When Sb4Te3 (space group R-3m) is calculated with rev-vdW-DF2, the net moment is 0.00 μB/atom.

We ran r²SCAN on Ru2Si (space group Fm-3m, #225) and found that its net moment is 0.00 μB/atom.

We ran PBEsol on Au4Be3 (space group Im-3m, #229) and found that its net moment is 0.00 μB/atom.

When Ba2La2MgTi3O12 (space group R-3m, #166) is calculated with r²SCAN, the net moment is 0.00 μB/atom.

We ran r²SCAN on Hf2Zr2Ta2O13 (space group C2/m, #12) and found that its net moment is 0.00 μB/atom.

We ran r2SCAN+rVV10 on ZnBe2Te3 (space group P3m1) and found that its net moment is 0.00 μB/atom.

We ran HSE06 on LaAlN2 (space group I-42d) and found that its net moment is 0.00 μB/atom.

When Nb2VO6 (space group P4_2/mnm, #136) is calculated with r2SCAN+U, the net moment is 0.00 μB/atom.

We ran HSE06 on LaZnSnH (space group P3m1, #156) and found that its net moment is 0.00 μB/atom.

We ran r2SCAN+rVV10 on Ba4Pt3Ge12Si4P4 (space group P-43n) and found that its net moment is 0.00 μB/atom.

When Ba4Zn4Sn18Ge (space group I-43m, #217) is calculated with r²SCAN, the net moment is 0.00 μB/atom.

We ran r²SCAN on CrMoO4 (space group Cmmm) and found that its net moment is 0.00 μB/atom.